Computed values

Crystal & Symmetry & Method & Result \\
\hline
monoclinic barium platinum tin phosphide Ba$_2$Pt$_6$SnP & C2/m, #12 & r²SCAN & formation energy per atom -0.8 eV per atom \\
La2AgGa3 & P3m1 & r²SCAN & partial DOS of La 5d states at E$_F$ per eV and La atom 0.29; partial DOS of La 4f states at E$_F$ per eV and La atom 0.028; partial DOS of Ag 4d states at E$_F$ per eV and Ag atom 0.027; partial DOS of Ga 4s states at E$_F$ per eV and Ga atom 0.017; partial DOS of Ga 4p states at E$_F$ per eV and Ga atom 0.11 \\
hexagonal intermetallic YScPt$_4$Ga$_2$ & P-6m2, #187 & r²SCAN & Ga 4s orbital occupancy per atom 1.2; E$_F$-referenced center of mass of the occupied Ga 4s partial DOS -7.10 eV; Ga 4p orbital occupancy per atom 2.3; E$_F$-referenced center of mass of the occupied Ga 4p partial DOS -3.76 eV \\
tetragonal calcium nickel arsenide Ca$_2$Ni$_6$As$_5$ & I4/mmm, #139 & r²SCAN & minimum Ni–As interatomic distance 2.33 Å; minimum Ca–As interatomic distance 3.12 Å \\